First-principles data

Task: estimate the B3LYP-D4/C-PCM result for the second intermediate formed as aqueous H₂O₂ oxidizes the Ga-P bond of Ga(OH)₂(H₂O)-PH₂ (cluster model of GaP) (1 further explicit water, etchant at 1 mol/L, multistep oxidation; at this point: with the bond whole and a new group other than water on the metal).
Answer: distance between the central Ga and the leaving P 2.671 Å